1. ScAl (space group No. 221), copper diffusion by exchange with a vacancy, substitutional on the Al site, paired with V_Al: optB86b-vdW on r²SCAN geometries (remark: the same calculation in r2SCAN missed its lab check; the whole cell distorts, so it may depend on the cell's size) activation energy of diffusion at a fixed vacancy concentration 2.56 eV
2. Ru$_{2}$Al$_{3}$ (space group No. 139), tin diffusion by exchange with a vacancy, starting from Sn_Ru + V_Ru, lowest-energy pair with Sn moved to the Al site: r2SCAN (remark: this method missed its lab check; an upper bound) activation energy of diffusion at a fixed vacancy concentration 3.06 eV
3. OsAl (space group No. 221), cadmium diffusion by exchange with a vacancy, substitutional on the Al site, paired with V_Al: RPBE on r²SCAN geometries (remark: the same calculation in r2SCAN missed its lab check; an upper bound) activation energy of diffusion at a fixed vacancy concentration 3.01 eV
4. Ta$_{2}$AlC (space group No. 194), hafnium diffusion by exchange with a vacancy, starting from Hf_Al + V_Al, lowest-energy pair with Hf moved to the Ta site: optB86b-vdW on r²SCAN geometries (remark: the same calculation in r2SCAN missed its lab check) activation energy of diffusion at a fixed vacancy concentration 1.12 eV
5. Ti$_{3}$SiC$_{2}$ (space group No. 194), sodium diffusion by exchange with a vacancy, substitutional on the Si site, paired with V_Si: r2SCAN (remark: this method missed its lab check) activation energy of diffusion at a fixed vacancy concentration 0.91 eV
6. HfB$_{2}$ (space group No. 191), titanium diffusion by exchange with a vacancy, substitutional on the Hf site, paired with V_Hf: r2SCAN (remark: this method missed its lab check; may not be converged with the cell's size) activation energy of diffusion at a fixed vacancy concentration 6.30 eV
7. RuTi (space group No. 221), rhodium diffusion by exchange with a vacancy, starting from Rh_Ti + V_Ti, lowest-energy pair with Rh moved to the Ru site: r2SCAN (remark: this method missed its lab check; an upper bound) activation energy of diffusion at a fixed vacancy concentration 2.54 eV
8. NbN (space group No. 187), calcium diffusion by exchange with a vacancy, substitutional on the Nb site, paired with V_Nb: RPBE on r²SCAN geometries (remark: the same calculation in r2SCAN missed its lab check; a structure wasn't relaxed in its final electronic state) activation energy of diffusion at a fixed vacancy concentration 2.18 eV
9. TiC (space group Fm-3m), La migration by the vacancy mechanism, on Ti's site, paired with a vacancy of Ti: optB86b-vdW on r²SCAN geometries (remark: the same calculation in r2SCAN missed its lab check; a lower path may be missing) activation energy of diffusion at a fixed vacancy concentration 1.70 eV
10. TiAl$_{3}$ (space group No. 139), molybdenum diffusion by exchange with a vacancy, starting from Mo_Al + V_Al, lowest-energy pair with Mo moved to the Ti site: r2SCAN (remark: this method missed its lab check; a lower, disordered structure isn't counted; an upper bound) activation energy of diffusion at a fixed vacancy concentration 1.06 eV
11. Mo$_{3}$Al (space group No. 223), germanium diffusion by exchange with a vacancy, starting from Ge_Mo + V_Mo, lowest-energy pair with Ge moved to the Al site: RPBE on r²SCAN geometries (remark: the same calculation in r2SCAN missed its lab check; an upper bound) activation energy of diffusion at a fixed vacancy concentration 1.61 eV
12. Ni$_{2}$Si (space group No. 62), copper diffusion by exchange with a vacancy, Ni sublattice, paired with V_Ni, lattice parameters b < a < c: r2SCAN (remark: this method missed its lab check) activation energy of diffusion at a fixed vacancy concentration 1.14 eV